Computed values

compound, space group, system, method, ΔE vs. P-42m order [meV/atom]
ordered Sn0.125Ge0.125Si0.75, Cm, "Cm site ordering, fraction of unlike pairs = 67%", DFT (LDA), -4.987